Calculated properties

According to SCC-DFTB (tight binding), a (001) slab of beta-tin silicon in I4₁/amd, tetragonal (film 16.5 angstroms in thickness) has a density of states within about 0.2 eV of the Fermi level of 0.410 states/eV per atom. At the PBE level, CaMgSi in P-6m2 shows a density of states within about 0.2 eV of the Fermi level of 0.487 states/eV per atom and a mean Fermi velocity of 5.823 10⁵ m/s. At the LDA level, a (112̄0) slab of magnesium tin nitride in P6̄m2, hexagonal (film 5.6 angstroms in thickness) (remark: doubtful) shows a density of states within about 0.2 eV of the Fermi level of 0.118 states/eV per atom. Experimentally, Ru2FeSi (Fm-3m) has an ordered moment of 3.7 μB (Heusler, L21/B2, for Fe, 4.2 K). According to r²SCAN, Ru₂FeSi in Fm3̄m, cubic has a density of states within about 0.2 eV of the Fermi level of 0.467 states/eV per atom, a mean Fermi velocity of 4.100 10⁵ m/s, a spin polarisation near the Fermi level of 72.82 % and a largest spin moment on one atom of 3.205 μB. According to optB86b-vdW, the (111) surface of L12 Cu3Au in Pm-3m (4.3 Å film) (remark: doubtful: the k-mesh, or the interpolation on it, may be too coarse) has a density of states within about 0.2 eV of the Fermi level of 0.315 states/eV per atom. According to PBEsol, the (001) surface of IrPd2NiGe2 in P-4m2 (19.1 Å film) has a density of states within about 0.2 eV of the Fermi level of 0.456 states/eV per atom. According to r²SCAN, a (010) slab of AuCuSn₂ in Imm2, orthorhombic (film 5.2 angstroms in thickness) has a density of states within about 0.2 eV of the Fermi level of 0.564 states/eV per atom. At the PBE level, Ta₂NbN₃ in Amm2, orthorhombic shows a density of states within about 0.2 eV of the Fermi level of 0.052 states/eV per atom. According to LDA, Na6SiTe in P-6m2 has a density of states within about 0.2 eV of the Fermi level of 0.231 states/eV per atom. According to PBE, a (110) slab of IrWO₅ in Amm2, orthorhombic (film 6.8 angstroms in thickness) has a density of states within about 0.2 eV of the Fermi level of 0.378 states/eV per atom. According to r²SCAN, the (001) surface of rock-salt TiN in Fm-3m (6.3 Å film) has a density of states within about 0.2 eV of the Fermi level of 0.379 states/eV per atom. According to PBE, a (010)-oriented slab of iron diantimonide (roughly 10 angstroms thick) has a density of states within about 0.2 eV of the Fermi level of 0.787 states/eV per atom, a spin polarisation near the Fermi level of -34.41 % and a largest spin moment on one atom of 2.009 μB. At the PBE level, a (110) slab of PtPdCo₂ in Pmmm, orthorhombic (film 8.7 angstroms in thickness) shows a density of states within about 0.2 eV of the Fermi level of 1.258 states/eV per atom, a spin polarisation near the Fermi level of -71.97 % and a largest spin moment on one atom of 2.009 μB. According to PBE+D3(BJ), a sheet of TaPtAs2Br2 in Pm (1 layer) has a density of states within about 0.2 eV of the Fermi level of 0.493 states/eV per atom. At the PBE level, a (100) slab of TiFeSb₄ in I422, tetragonal (film 6.6 angstroms in thickness) shows a density of states within about 0.2 eV of the Fermi level of 0.855 states/eV per atom, a spin polarisation near the Fermi level of -16.84 % and a largest spin moment on one atom of 2.034 μB. According to WC, a (001)-oriented slab of Co₃Pd₂ (~8 Å slab cut parallel to the {210} planes of the cubic parent structure) has a density of states within about 0.2 eV of the Fermi level of 1.156 states/eV per atom, a spin polarisation near the Fermi level of -72.18 % and a largest spin moment on one atom of 1.939 μB. At the PBE level, a (001) slab of trirutile iron tellurate (film 4.5 angstroms in thickness) (remark: not the ground state) shows a density of states within about 0.2 eV of the Fermi level of 0.324 states/eV per atom, a spin polarisation near the Fermi level of 33.64 % and a largest spin moment on one atom of 2.955 μB. According to PBE, a (101̄0) slab of NiAs-type titanium(II) sulfide (film 5.6 angstroms in thickness) (remark: doubtful) has a density of states within about 0.2 eV of the Fermi level of 0.607 states/eV per atom. At the vdW-DF-cx level, SrBi₃ in Pm3̄m, cubic (remark: doubtful) shows a density of states within about 0.2 eV of the Fermi level of 0.480 states/eV per atom and a mean Fermi velocity of 9.312 10⁵ m/s. According to PBEsol, a (001) slab of RuCoNi in P2₁/m, monoclinic (film 12.3 angstroms in thickness) has a density of states within about 0.2 eV of the Fermi level of 1.644 states/eV per atom, a spin polarisation near the Fermi level of -19.75 % and a largest spin moment on one atom of 1.594 μB. According to r²SCAN, the (100) surface of epsilon-Cu3Sn in Pmmn (8.5 Å film) has a density of states within about 0.2 eV of the Fermi level of 0.255 states/eV per atom. At the r²SCAN level, a (101̄0) slab of rhombohedral nickel carbide (film 5.2 angstroms in thickness) (remark: doubtful) shows a density of states within about 0.2 eV of the Fermi level of 0.597 states/eV per atom. At the r²SCAN level, the (010) surface of HfTiNbN3 in Imm2 (8.7 Å film) shows a density of states within about 0.2 eV of the Fermi level of 0.353 states/eV per atom. At the PBE+D3(BJ) level, a (101) slab of MgHg₂ in I4/mmm, tetragonal (film 10.5 angstroms in thickness) (remark: doubtful) shows a density of states within about 0.2 eV of the Fermi level of 0.353 states/eV per atom. At the PBE level, CdCoTe2 in R3m (remark: not the ground state) shows a density of states within about 0.2 eV of the Fermi level of 0.704 states/eV per atom, a mean Fermi velocity of 3.173 10⁵ m/s, a spin polarisation near the Fermi level of -18.19 % and a largest spin moment on one atom of 1.518 μB. At the PBE level, the (11-20) surface of MoRu in P-6m2 (5.5 Å film) shows a density of states within about 0.2 eV of the Fermi level of 1.161 states/eV per atom. According to PBE, a (100) slab of IrPtO₄ in Cmmm, orthorhombic (film 9.7 angstroms in thickness) has a density of states within about 0.2 eV of the Fermi level of 0.716 states/eV per atom. According to r²SCAN, a (0001) slab of C40 vanadium disilicide (film 6.3 angstroms in thickness) has a density of states within about 0.2 eV of the Fermi level of 0.348 states/eV per atom, a spin polarisation near the Fermi level of -15.76 % and a largest spin moment on one atom of 1.340 μB. At the LDA level, Sr₂CuO₄ in I4/mmm, tetragonal (remark: doubtful) shows a density of states within about 0.2 eV of the Fermi level of 0.330 states/eV per atom. According to rev-vdW-DF2, Si3CGe2 in I-4m2 (remark: doubtful) has a density of states within about 0.2 eV of the Fermi level of 0.063 states/eV per atom. According to PBEsol, SrAl₄ in I4/mmm, tetragonal has a density of states within about 0.2 eV of the Fermi level of 0.244 states/eV per atom. At the PBE level, Nb2C in P-3m1 shows a density of states within about 0.2 eV of the Fermi level of 0.458 states/eV per atom.